DFT results

Q: What does r2SCAN with spin–orbit coupling give for tetragonal Ni12Zn3Al in No. 123?
A: The magnetic anisotropy energy density is -0.12 MJ/m³ and the magnetic anisotropy energy (MAE) is -0.011 meV per magnetic atom.

Q: What does r2SCAN with spin–orbit coupling give for Y6FeSn2 in P-62m?
A: The magnetic anisotropy energy density is -0.050 MJ/m³ and the magnetic anisotropy energy (MAE) is -0.078 meV per magnetic atom.

Q: What does r2SCAN with spin–orbit coupling give for tetragonal Sr10CuRu4O20 in No. 87?
A: The magnetic anisotropy energy density is 1.33 MJ/m³ and the magnetic anisotropy energy (MAE) is 0.80 meV per magnetic atom.

Q: What does r2SCAN with spin–orbit coupling give for CrAl2 in Pnma?
A: The magnetic anisotropy energy density is 0.0004 MJ/m³ and the magnetic anisotropy energy (MAE) is 0.0001 meV per magnetic atom.

Q: What does r2SCAN with spin–orbit coupling give for (NH4)2NaVF6 in C2/m?
A: The magnetic anisotropy energy density is 0.0002 MJ/m³ and the magnetic anisotropy energy (MAE) is 0.0001 meV per magnetic atom.

Q: What does r2SCAN with spin–orbit coupling give for orthorhombic Ni14PtAl in No. 38?
A: The magnetic anisotropy energy density is 0.30 MJ/m³, the magnetic anisotropy energy (MAE) is 0.024 meV per magnetic atom, the μ₀H_K is 1.2 T, the hardness parameter κ is 0.96 and the theoretical (BH)_max is 81 kJ/m³.

Task: estimate the r2SCAN with spin–orbit coupling result for ZnPtIrO6 in P-31c.
Answer: magnetic anisotropy energy density 2.90 MJ/m³ and magnetic anisotropy energy (MAE) 1.8 meV per magnetic atom

Q: What does r2SCAN with spin–orbit coupling give for tetragonal Co4Ni5 in No. 139?
A: The magnetic anisotropy energy density is 0.14 MJ/m³, the magnetic anisotropy energy (MAE) is 0.0093 meV per magnetic atom, the μ₀H_K is 0.26 T, the hardness parameter κ is 0.31 and the theoretical (BH)_max is 225 kJ/m³.

Q: What does r2SCAN with spin–orbit coupling give for tetragonal Ni6RhPt in No. 123?
A: The magnetic anisotropy energy density is 2.34 MJ/m³, the magnetic anisotropy energy (MAE) is 0.20 meV per magnetic atom, the μ₀H_K is 7.3 T, the hardness parameter κ is 2.13 and the theoretical (BH)_max is 128 kJ/m³.

Task: estimate the r2SCAN with spin–orbit coupling result for Ti2FeIn in P4/mmm.
Answer: magnetic anisotropy energy density -0.036 MJ/m³ and magnetic anisotropy energy (MAE) -0.015 meV per magnetic atom

Q: What does r2SCAN with spin–orbit coupling give for tetragonal Zr8CoNi2 in No. 139?
A: The magnetic anisotropy energy density is 0.013 MJ/m³ and the magnetic anisotropy energy (MAE) is 0.017 meV per magnetic atom.

Task: estimate the r2SCAN with spin–orbit coupling result for La2FePtN in P4/mmm.
Answer: magnetic anisotropy energy density 2.31 MJ/m³ and magnetic anisotropy energy (MAE) 1.5 meV per magnetic atom

Q: What does r2SCAN with spin–orbit coupling give for tetragonal Cu3NiSe4 in No. 121?
A: The magnetic anisotropy energy density is 0.050 MJ/m³ and the magnetic anisotropy energy (MAE) is 0.050 meV per magnetic atom.

Task: estimate the r2SCAN with spin–orbit coupling result for Rh2VGe in Pmmn.
Answer: magnetic anisotropy energy density 0.23 MJ/m³ and magnetic anisotropy energy (MAE) 0.077 meV per magnetic atom

Q: What does r2SCAN with spin–orbit coupling give for tetragonal Fe2Zn5 in No. 127?
A: The magnetic anisotropy energy density is 0.0050 MJ/m³ and the magnetic anisotropy energy (MAE) is 0.0015 meV per magnetic atom.

Task: estimate the r2SCAN with spin–orbit coupling result for orthorhombic V12MnGa3 in No. 47.
Answer: magnetic anisotropy energy density 0.0087 MJ/m³ and magnetic anisotropy energy (MAE) 0.012 meV per magnetic atom